DFT results

Q: What does r²SCAN give for CaMgGe2Si2 [R3m, no. 160] (-4.5% axial strain along [1-100] at fixed cross-section)?
A: The near-Fermi-level density of states (DOS, window half-width ≈ 0.2 eV) is 0.164 states/eV per atom.